First-principles data

Task: estimate the r2SCAN+U result for monoclinic K3MoO5 (C2/c, no. 15).
Answer: net magnetic moment μ 0.11 μ_B/atom

Task: estimate the DFT-r2SCAN result for orthorhombic zinc oxide (ZnO) (Immm, no. 71).
Answer: net magnetic moment μ 0.00 μ_B/atom
Measurements on ZnO (P63mc) find a saturation moment per atom of 0.0045 μB (298 K, defect-induced, 480 nm sputtered oxygen-tuned film; thicker films diamagnetic, SQUID magnetometry).

Task: estimate the DFT-r2SCAN result for Sc29S35 (R-3).
Answer: net magnetic moment μ 0.00 μ_B/atom

Task: estimate the r2SCAN+rVV10 result for tetragonal Ge2Hf2SbTe (P4/nmm, no. 129).
Answer: net magnetic moment μ 0.00 μ_B/atom

Task: estimate the DFT-r2SCAN result for ZrTi3C2 (P-3m1) (remark: the magnetic order is undecided).
Answer: net magnetic moment μ 0.07 μ_B/atom

Task: estimate the r2SCAN+rVV10 result for rhombohedral Mg3O14Zn11 (R3, no. 146).
Answer: net magnetic moment μ 0.00 μ_B/atom

Q: What does r2SCAN+rVV10 give for monoclinic beryllium fluoride (BeF2) (Cm, no. 8)?
A: The net magnetic moment μ is 0.00 μ_B/atom.

Task: estimate the HSEsol result for rhombohedral F6LaNi (R-3, no. 148).
Answer: net magnetic moment μ 0.00 μ_B/atom

Q: What does DFT-r2SCAN give for orthorhombic Be2S26Zn25 (Imm2, no. 44)?
A: The net magnetic moment μ is 0.00 μ_B/atom.

Q: What does r2SCANh give for Zn8Al7GeSiP7S8 (R3m)?
A: The net magnetic moment μ is 0.00 μ_B/atom.

Q: What does DFT-r2SCAN give for tetragonal AlInP4Tl2 (I-4, no. 82)?
A: The net magnetic moment μ is 0.00 μ_B/atom.

Task: estimate the DFT-r2SCAN result for Pd7GaAs2 (I4/mmm).
Answer: net magnetic moment μ 0.00 μ_B/atom

Task: estimate the r2SCAN+rVV10 result for Li7Ag2As3 (Cc).
Answer: net magnetic moment μ 0.00 μ_B/atom

Q: What does DFT-r2SCAN give for L10 AuCu (P4/mmm, no. 123)?
A: The net magnetic moment μ is 0.00 μ_B/atom.

Q: What does r2SCAN+rVV10 give for monoclinic BeMgN4Si2 (Pc, no. 7)?
A: The net magnetic moment μ is 0.00 μ_B/atom.

Q: What does DFT-r2SCAN give for RuAsP (P212121)?
A: The net magnetic moment μ is 0.00 μ_B/atom.

Q: What does r2SCAN+rVV10 give for monoclinic CsTa3Te3 (P2_1/m, no. 11)?
A: The net magnetic moment μ is 0.00 μ_B/atom.

Q: What does DFT-r2SCAN give for rhombohedral Co19Ir5 (R-3m, no. 166)?
A: The net magnetic moment μ is 0.00 μ_B/atom.

Q: What does DFT-PBEsol give for tetragonal C8Sc3V7 (I4/m, no. 87)?
A: The net magnetic moment μ is 0.00 μ_B/atom.

Task: estimate the DFT-r2SCAN result for trigonal BrC4Hf2NSc4 (P-3m1, no. 164).
Answer: net magnetic moment μ 0.00 μ_B/atom

Q: What does DFT-r2SCAN give for monoclinic AgGeNa3Nb2O12Te (C2, no. 5)?
A: The net magnetic moment μ is 0.00 μ_B/atom.

Q: What does DFT-r2SCAN give for hexagonal O9ScZr8 (P-6, no. 174)?
A: The net magnetic moment μ is 0.00 μ_B/atom.

Q: What does DFT-r2SCAN give for rhombohedral Ca2GeP4Sn3 (R-3m, no. 166)?
A: The net magnetic moment μ is 0.00 μ_B/atom.

Q: What does DFT-r2SCAN give for BiAl2SbO6 (P4/m)?
A: The net magnetic moment μ is 0.00 μ_B/atom.